Q: What does r2SCAN give for InLiSe2 [I4/mcm]?
A: The formation energy per atom is -0.87 eV/atom.

Q: What does r2SCAN give for Hg5Se4Te [I-4m2] (remark: doubtful: it includes the strain energy of another functional's geometry)?
A: The formation energy per atom is -0.22 eV/atom.

Q: What does MACE-MPA-0 (machine-learned potential) give for Na2SeO [P31m]?
A: The formation energy per atom is -1.06 eV/atom.

Task: estimate the LDA result for MgZn2S3 [Pmn21].
Answer: formation energy per atom -1.09 eV/atom